Computed values

Within HSEsol, the complex formed by a substitutional N impurity at the O site and a substitutional Ga impurity at the Zn site in wurtzite ZnO [P6_3mc, #186] (most stable geometry for each charge state) (remark: not checked against measurements) is found to have a lowest eigenvalue of the elastic dipole tensor in charge state +1, with the Fermi level at the VBM (positive for lattice expansion) of -1.0 eV, a middle eigenvalue of the elastic dipole tensor, charge state +1, E_F at the valence band maximum (positive for lattice expansion) of 3.5 eV and a most positive principal value of the elastic dipole tensor for charge state +1, Fermi level pinned at the VBM (positive for an expansive defect) of 3.5 eV. Within DFT (PBEsol), a 3-atom Pt cluster on bare C54-TiSi2(001) (lowest-energy configuration found, surface reaction allowed) (remark: the same calculation in r2SCAN+rVV10 missed its lab check; may include a change of the surface itself; it reacts with the surface, and a lower structure may well be missing; the thin slab distorts; the surface is metastable, as it has a lower form) is found to have a cluster binding energy per atom vs. separated adatoms on the surface (positive = bound) of 0.31 eV and a formation energy per metal atom (reference: bulk metal) of -0.95 eV.